Calculated properties

We ran DFT-r2SCAN on a Si vacancy near the interface in a HfO₂/SiO₂/Si(110) stack (0.8 Å into the Si from interface 1, the upper (110) face of Si against SiO2, at a site bonded to 1 O + 3 Si, Fermi level at the VBM of Si, against Si) (remark: one site in one model; not checked against measurements) and found that its E_form(q = +2) is 2.72 eV.
When a silicon interstitial (Siᵢ) in rhombohedral Bi₃SbTe₆ (space group No. 166) (ordered alloy) is calculated with r2SCAN+rVV10 with HSE06 band edges (remark: a lower state may be missing; such peaks were too low in GaN; this method missed its lab check on levels), the PL peak position for radiative hole capture by the +3 charge state is 0.27 eV.
We ran ωB97M-V/SMD//B3LYP-D4 on the first transition state in the aqueous oxidation of the Si-Si bond of SiH(OSiH3)(SiH3)-SiH3 (a cluster model of silicon's native oxide) by H2O2 with F⁻ (3 further explicit waters, etchant at 1 mol/L, its parts already together, multistep oxidation; at this point: Si-O forms and H transfer) and found that its Wiberg index of the scissile Si–Si bond to the leaving group is 0.94, its intrinsic atomic orbital partial charge on the central silicon atom is 0.68 e, its IAO charge on the leaving Si is 0.34 e and its WBI of the forming Si–O bond is 0.28.
We ran r2SCAN ΔSCF on r2SCAN+rVV10 geometries on a W atom (in C5O5W; bonded to 5 C, and to 3 Ir of the surface) of the adsorbed product of the step W(CO)6 → W(CO)5* + CO* on bare Ir(111) (coverage 0.98 per nm²) (remark: its lab check passed, but had no case like this; its calibration, in a metal, may not carry over; the product may have lower forms; less sure for a transition metal in a compound) and found that its W 4f7/2 binding energy (referenced to the Fermi level, calibrated to one measured line) is 30.96 eV.
We ran r2SCAN molecular dynamics on the recoil ejection of O from the surface of surface obtained by adding 4.8 O atoms per nm² to bare Al(111) (9.763 eV O recoil perpendicular to and away from the surface, site 0.01 Å below the outermost atom, 3 O–Al surface bonds, cell area 0.83 nm², 0 K, one run) and found that its rise in potential energy 60.09 fs into the simulation is 7.86 eV, its rise in potential energy 76.22 fs into the simulation is 8.19 eV, its rise in potential energy 94.17 fs into the simulation is 8.49 eV and its rise in potential energy 115.17 fs into the simulation is 8.79 eV.
We ran TASK on r2SCAN geometries on α-Ga2O3 (R-3c) with Ge on 6.25% of the Ga sites (2.6×10²¹ cm⁻³) (periodic array of neutral dopants, at the undoped r2SCAN lattice, no spin-orbit coupling) (remark: not checked against measurements) and found that its penetration of the Fermi level into the conduction band of the impurity-free host with as many electrons in a uniform positive background is 1.740 eV.
We ran ωB97X-D3(BJ) on an intermediate of the gas-phase ligand exchange Rh(EtCp)(chd) + AlH3 → RhH(chd) + AlH2(EtCp) (singlet, with both the old and the new bonds; chd: 1,3-cyclohexadiene) and found that its ΔS(298 K, 1 bar) relative to separated reactants is -160.7 J/(mol K), its length of the additional Rh-Al bond between the two reactants is 2.38 Å, its Rh–Al Mayer BO (additional inter-reactant bond) is 0.53, its length of the additional Rh-H bond between the two reactants is 1.73 Å, its Rh–H Mayer BO (additional inter-reactant bond) is 0.41 and its total Hirshfeld charge of the reactant 1 fragment is 0.05 e.
We ran r2SCAN-D4//ωB97X-D3(BJ) on the product complex of the gas-phase protolysis RhCl3 + HBr → RhBrCl2 + HCl (singlet) (remark: not checked against measurements; a ground state's spin is unsure) and found that its ΔH(298 K) relative to separated reactants is -71.9 kJ/mol.
We ran HISS on a vacancy on the Ga site near the interface of SiO₂ on both polar surfaces of GaN (3.3 Å from the SiO₂/Ga-face GaN(0001) interface (interface 1), on the GaN side) (remark: one site in one model; shallow levels aren't counted; the defect moves or rebonds away from this site; a broken-symmetry spin state) and found that its charge state with minimum formation energy at the GaN VBM is 4 e and its equilibrium charge state with EF at the conduction band edge of GaN is -3 e.
When one impact of a neutral 50 eV Ar atom on α-quartz SiO2(0001) with 9.7 geminal silanols per nm², after adding 2.8 HCl per nm² (incident along the normal, on a line that passes 1.88 Å from Cl 2.1 Å above the top and 0.48 Å from H 0.6 Å above the top, slab at 0 K, depths below the host's highest atom, negative above it) is calculated with r2SCAN molecular dynamics (remark: the total energy wasn't well conserved; one trajectory, not a mean), the projectile KE after 26.5 fs is 36.44 eV, the projectile KE after 29.8 fs is 25.53 eV, the projectile KE after 52.6 fs is 3.24 eV, the projectile KE after 130.4 fs is 0.40 eV, the projectile KE after 243.5 fs is 1.30 eV and the projectile KE after 314.6 fs is 1.41 eV.
When an O atom (bonded to 1 In and 2 Ga; to 2 In and 2 Ga without the defect; 2.84 Å from the defect) at an O vacancy holding one H (charge +1; as H on metal; the missing O was bonded to 1 In and 2 Ga; nearest metals Ga at 1.8 Å, Ga at 2.0 Å, In at 2.6 Å, In at 3.3 Å and In at 3.3 Å) in indium gallium oxide (amorphous, 2 In per 1 Ga) is calculated with HSE06 on r2SCAN geometries (remark: such values missed their lab check; a learned potential made the glass), the ¹⁷O quadrupolar coupling constant C_Q is 4.24 MHz.
When CH2 adsorbed on Ru(0001) precovered with 1.3 dmpd per nm² (1.59 nm² cell, dmpd: 2,4-dimethylpentadienyl) is calculated with optB88-vdW//rev-vdW-DF2 (remark: the same calculation in rev-vdW-DF2 missed its lab check on clean surfaces), the ΔE_form (ref. CH₄(g) and H₂(g)) is 0.50 eV.
When the strontium–vacancy complex (Sr_Hf–Vac_O) in hafnium zirconate (space group No. 7) (polar orthorhombic phase, Hf and Zr in alternate (001) planes, charge -2, on the O site with 2 Hf at 2.04 to 2.13 Å and 1 Zr at 2.17 Å, atom: Hf with 6 O at 2.03 to 2.24 Å, 2.2 Å from the defect) is calculated with HSE06 ΔSCF on r2SCAN geometries (remark: such values missed their lab check, which had only other elements; the frozen core may make Hf's shifts 10 to 20% too large), the Hf 4f core-level binding energy shift from the defect-free crystal is -1.03 eV.
When W on Ga's site with added H near the interface of amorphous Al2O3 on β-Ga2O3(-201) (depth 0.3 Å in β-Ga₂O₃ (from interface 1)) is calculated with DFT-r2SCAN (remark: one site in one model; one charge is only metastable; includes a wider rearrangement of the stack; its depth differs with its charge; not checked against measurements), the (0/-2) defect level above EV of β-Ga₂O₃ is 3.57 eV and the (-2/-3) defect level above EV of β-Ga₂O₃ is 3.66 eV.
We ran DFT-HSE06 on the platinum–oxygen complex (Pt_Si–Oᵢ) in diamond cubic elemental silicon (charge-state-specific ground-state geometry) (remark: a charge isn't stable at this strain) and found that its ΔEf at -2% biaxial strain in the (001) plane, lowest-energy defect orientation, q = +1, EF = E_VBM is 103 meV, its ΔEf at +2% biaxial strain in the (001) plane, lowest-energy defect orientation, q = +1, EF = E_VBM is -83 meV and its ΔE_form (-1% strain, uniaxial stress ∥ [110], q = +1, EF at VBM, most stable orientation) is 25 meV.
When adsorbed (CH₃)₂NNH₂ on Rh(111) (cyclopentadienyl precoverage 1.9 nm⁻²) (cell cross-section 1.57 nm^2) is calculated with RPBE//rev-vdW-DF2 (remark: the same calculation in rev-vdW-DF2 missed its lab check on clean surfaces), the adsorbate binding energy (negative = attractive) is 0.15 eV.
When the gas-phase protolysis Pt(CH3)2(cod) + HN(CH3)2 → Pt(N(CH3)2)(CH3)(cod) + CH4 (cod: 1,5-cyclooctadiene) is calculated with PW6B95-D3(BJ)//ωB97X-D3(BJ) (remark: the same calculation in ωB97M-V missed its lab check on transition metals' reaction enthalpies), the ΔHr(T = 298 K) is -7.4 kJ/mol.
When Hf on In's site next to interstitial O in InGaZnO4 (space group P2/m) (with its cations ordered, on the In site with 6 O neighbours at a mean 2.19 Å, net spin 0 μB at charge +1 and 1 μB at charge 0, in a metastable form at charge +1) is calculated with DFT-r2SCAN (remark: a lower electronic state was found; one charge is never the lowest (negative U); such barriers missed their lab check, and real ones can be far lower), the Eb,p (classical, CC diagram, q = 0 before capture) is 0.14 eV.
When the reaction Ni(iPr-dad)2* → Ni(CH3CH(CH3)NCHCHNC(CH3)CH3)(iPr-dad)* + H* on Ni/Si-terminated NiSi(111) precovered with 7.8 Ni per nm² (1.54 nm² cell, iPr-dad: 1,4-diisopropyl-1,4-diazabutadiene) is calculated with RPBE//rev-vdW-DF2 (remark: the barrier may be too high, as the path starts above the reactants' lowest state; it binds differently on the clean surface), the ETS(covered) − ETS(clean), both relative to the gas phase is 0.24 eV.
When an O atom (bonded to 2 In, 1 Ga and 1 Zn at 1.91 to 2.29 Å) in amorphous phase of In-Ga-Zn-O with 3:1:1 cation stoichiometry (sample 7, generated by quenching, no defect introduced) is calculated with r2SCAN with semicore states (remark: such values missed their lab check; a learned potential made the glass), the ¹⁷O quadrupolar coupling constant C_Q is 3.38 MHz.
When P21/c HfO₂ with 3.12% of the cations replaced by Sc and 3.12% by V (cell and ions relaxed to zero stress, single Hf₃₀ScVO₆₄ SQS cell) is calculated with DFT-HSE06 (remark: not checked against measurements), the calculated energy band gap (counting any defect levels) is 3.3 eV.
When AlCl2I adsorbed on Al-terminated Ni2Al3(10-11) is calculated with RPBE//rev-vdW-DF2 (remark: the same calculation in rev-vdW-DF2 missed its lab check on binding energies), the Gibbs adsorption energy within the harmonic approximation at 200 °C and 10 Pa is -0.57 eV, the Gibbs adsorption energy within the harmonic approximation at 300 °C and 10 Pa is -0.31 eV and the Gibbs adsorption energy within the harmonic approximation at 400 °C and 10 Pa is -0.05 eV.
We ran r2SCAN + T-matrix and Boltzmann transport on a selenium-for-nitrogen substitution (Se_N) in beta-trisilicon tetranitride (N 2c site on the threefold axis, -1 charge state, free-carrier scattering neglected, defect concentration 1 × 10²⁰ cm⁻³, directionally averaged) (remark: this method missed its lab check on dopants that give free carriers; may not be converged in the phonon mesh; this method makes the pure crystal's conductivity far too high) and found that its LTC at 300 K with the defect modelled solely by its mass difference ΔM is 110 W m⁻¹ K⁻¹.
We ran HISS on a Si vacancy near the interface of SiO2 on Si0.75Ge0.25(110) strained to Si (2.6 Å into the Si0.75Ge0.25 from interface 2, at a site bonded to 2 Ge + 2 Si) (remark: one site in one model; includes a wider rearrangement of the stack; the same calculation in HSE06 missed its lab check) and found that its spacing of the (q/q−1) and (q+1/q) charge transition levels, U_eff = ε(q/q−1) − ε(q+1/q), at q = -1 is 0.40 eV.
We ran r2SCAN on HSE06 geometries on Ti on Zr's site next to a vacancy of O in monoclinic ZrO2 (space group P21/c) (charge +1, spin 1/2, on the O site with 3 Zr at a mean 2.09 Å, about C1 symmetry, nucleus: Zr with 6 O at 2.00 to 2.25 Å, 3.59 Å from the atom with the most spin) and found that its local spin population from Voronoi analysis is 0.036 electrons.
We ran PBEsol on HSE06 geometries on a molybdenum-for-titanium substitution (Mo_Ti) in antiferrodistortive strontium titanium trioxide (charge -1, spin 3/2, about C4h symmetry) (remark: some of the distortion may be the host's own) and found that its total spin-up minus spin-down population of the Mo atoms is 1.37 electrons, its total spin-up minus spin-down population of the O atoms is 0.42 electrons, its total spin-up minus spin-down population of the Sr atoms is 0.05 electrons and its total spin-up minus spin-down population of the Ti atoms is 1.16 electrons.
When CHCHCHCHCH* → CHCHCHCHC* + H* on Pt(111) is calculated with rev-vdW-DF2, the stretched C-H bond length in the TS geometry (bond breaking) is 1.50 Å, the ν‡ (magnitude of the imaginary frequency, fixed slab) is 779 cm-1, the net charge on the adsorbate at the saddle point (Bader partitioning) is -0.12 e and the E_ZPE(TS) − E_ZPE(IS) is -0.13 eV.
We ran TASK on r2SCAN geometries on ZnO (P63mc) with Bi on 1.39% of the Zn sites (5.9×10²⁰ cm⁻³) (periodic array of neutral dopants, at the undoped r2SCAN lattice, no spin-orbit coupling) (remark: not checked against measurements) and found that its E(lowest split CBM level, doped) − E_CBM(undoped) is -2.296 eV, its spectral weight of the lowest level formed by splitting of the conduction band edge Ec is 8 %, its energy of the second-lowest split conduction-band-edge level in the doped crystal relative to the undoped edge is 0.120 eV and its spectral weight (split conduction band edge, 2nd-lowest level) is 90 %.
When the reaction Mo(cyclo[CCHCHCHCH])* → Mo* + cyclo[CCHCHCHCH]* on Mo/N-terminated β-Mo2N(001) is calculated with r2SCAN+rVV10//rev-vdW-DF2 (remark: this method puts whole depositions too far uphill), the ΔE of reaction with adsorbates at infinite separation is 0.79 eV.
When an In atom (neighbours O at 2.09, 2.20, 2.24, 2.27 and 2.31 Å; nearest metal Zn at 2.96 Å; 1.83 Å from the defect) at an O vacancy with one H 2.1 Å away (charge 0; as H on metal; the missing O was bonded to 2 In, 1 Ga and 1 Zn; the metals nearest to the vacant site are In at 1.7 Å, In at 1.8 Å, Ga at 2.5 Å, Zn at 2.6 Å and Zn at 3.2 Å) in amorphous In-Ga-Zn oxide (In:Ga:Zn = 2:1:3) is calculated with HSE06 on r2SCAN geometries (remark: a learned potential made the glass; this form is never the stable one in HSE06), the local s spin magnetization inside the PAW sphere is 0.056 electrons, the p-projected spin density integrated over the atomic PAW sphere is 0.049 electrons and the atomic d spin population ρd within the PAW radius is 0.017 electrons.
We ran r2SCAN+rVV10 on a free-standing β-Ga₂O₃ (010) slab (C2/m phase) with 10 cation layers (Miller indices based on a 12.2 × 3.0 × 5.8 Å unit cell, each surface carrying 3 extra O in peroxide form per 69 Å² cell) (remark: not checked against measurements) and found that its expansion (+) or contraction (−) of the 1–2 cation layer spacing relative to bulk (numbering starts at the outermost layer, both faces averaged) is 3.3 %, its expansion (+) or contraction (−) of the 2–3 cation layer spacing relative to bulk (numbering starts at the outermost layer, both faces averaged) is -0.5 %, its expansion (+) or contraction (−) of the 3–4 cation layer spacing relative to bulk (numbering starts at the outermost layer, both faces averaged) is 0.9 %, its expansion (+) or contraction (−) of the 4–5 cation layer spacing relative to bulk (numbering starts at the outermost layer, both faces averaged) is -0.1 % and its expansion (+) or contraction (−) of the 5–6 cation layer spacing relative to bulk (numbering starts at the outermost layer, both faces averaged) is 0.0 %.
When the reaction SiH3CH3* → SiH2CH3* + H* on Si-terminated Mo3Si(110) precovered with 7.4 CH3 per nm² (1.35 nm² cell) is calculated with RPBE//rev-vdW-DF2 (remark: the layer has a lower arrangement that the search missed; the layer rearranges into a higher form than its reference, and a lower one may exist; any barrier to entering the layer is left out), the energy of the activated complex relative to the reactant in the gas phase is 1.32 eV.